Simulation summary

Calculations on NiRuW$_2$ [Pmm2] (-1% uniaxial strain parallel to [001]) with revTPSS yield an average band velocity magnitude at E$_F$ of 3.560 10⁵ m/s.

Calculations on TaMoRuPt [Ama2] with DFT-r2SCAN yield a ΔE$_f$ of -0.20 eV atom⁻¹.

With PET-OMat-S (machine-learned potential), we obtain for SnTaV$_2$ [Cmcm] (under biaxial strain of -2.25% in the (001) plane) a volume per atom of 16.0 Å³ per atom.

Calculations on CaB2HfO6 [R-3c] (-3.6% biaxial strain in the (0001) plane, other dimensions held) with DFT-r2SCAN yield a calculated energy band gap of 5.76 eV.